First-principles data

TiTaC2 [R-3m]; r2SCAN, intrinsic part, bands filled at 300 K; r2SCAN spin Hall conductivity with spin polarization parallel to the spin current 45 ħ/e S/cm; spin Hall conductivity (r2SCAN) -285 ħ/e S/cm
Ti2GeC MAX phase [P63/mmc]; r2SCAN, intrinsic part, bands filled at 300 K (remark: two meshes differ by 31); r2SCAN spin Hall conductivity with spin polarization parallel to the spin current 44 ħ/e S/cm
Ba2PtAu [Amm2]; r2SCAN, intrinsic part, bands filled at 300 K; r2SCAN spin Hall conductivity with spin polarization parallel to the spin current 183 ħ/e S/cm; spin Hall conductivity (r2SCAN) -55 ħ/e S/cm
Bi4As3S [Pm]; r2SCAN, intrinsic part, bands filled at 300 K; r2SCAN spin Hall conductivity with spin polarization parallel to the spin current 312 ħ/e S/cm; spin Hall conductivity (r2SCAN) 262 ħ/e S/cm
ditantalum boride [I4/mcm]; r2SCAN, intrinsic part, bands filled at 300 K; r2SCAN spin Hall conductivity with spin polarization parallel to the spin current 16 ħ/e S/cm; spin Hall conductivity (r2SCAN) -838 ħ/e S/cm
MgZr2 [R-3m]; r2SCAN, intrinsic part, bands filled at 300 K; r2SCAN spin Hall conductivity with spin polarization parallel to the spin current 24 ħ/e S/cm; spin Hall conductivity (r2SCAN) -24 ħ/e S/cm
Re2N [P63/mmc]; r2SCAN, intrinsic part, bands filled at 300 K; r2SCAN spin Hall conductivity with spin polarization parallel to the spin current 158 ħ/e S/cm; spin Hall conductivity (r2SCAN) -94 ħ/e S/cm
niobium monoarsenide [Pnma]; r2SCAN, intrinsic part, bands filled at 300 K; r2SCAN spin Hall conductivity with spin polarization parallel to the spin current 85 ħ/e S/cm; spin Hall conductivity (r2SCAN) -280 ħ/e S/cm
Hf2MoPd [P4/mmm]; r2SCAN, intrinsic part, bands filled at 300 K; r2SCAN spin Hall conductivity with spin polarization parallel to the spin current 68 ħ/e S/cm; spin Hall conductivity (r2SCAN) 35 ħ/e S/cm
SrNbO3 [Pnma]; r2SCAN, intrinsic part, bands filled at 300 K; r2SCAN spin Hall conductivity with spin polarization parallel to the spin current 16 ħ/e S/cm; spin Hall conductivity (r2SCAN) -20 ħ/e S/cm
Cu2SnTe3 [Imm2]; r2SCAN, intrinsic part, bands filled at 300 K; r2SCAN spin Hall conductivity with spin polarization parallel to the spin current 84 ħ/e S/cm; spin Hall conductivity (r2SCAN) 71 ħ/e S/cm
Ti4Se [P2/c]; r2SCAN, intrinsic part, bands filled at 300 K; r2SCAN spin Hall conductivity with spin polarization parallel to the spin current 33 ħ/e S/cm; spin Hall conductivity (r2SCAN) -38 ħ/e S/cm
ScTa4C5 [I4/m]; r2SCAN, intrinsic part, bands filled at 300 K; r2SCAN spin Hall conductivity with spin polarization parallel to the spin current 44 ħ/e S/cm; spin Hall conductivity (r2SCAN) -155 ħ/e S/cm
Ti3AlC2 [P63/mmc]; r2SCAN, intrinsic part, bands filled at 300 K; r2SCAN spin Hall conductivity with spin polarization parallel to the spin current 98 ħ/e S/cm; spin Hall conductivity (r2SCAN) -135 ħ/e S/cm
GaSnBi [I4mm]; r2SCAN, intrinsic part, bands filled at 300 K; r2SCAN spin Hall conductivity with spin polarization parallel to the spin current 334 ħ/e S/cm; spin Hall conductivity (r2SCAN) 1325 ħ/e S/cm
Ta4C2N [R-3m]; r2SCAN, intrinsic part, bands filled at 300 K; r2SCAN spin Hall conductivity with spin polarization parallel to the spin current 135 ħ/e S/cm; spin Hall conductivity (r2SCAN) -754 ħ/e S/cm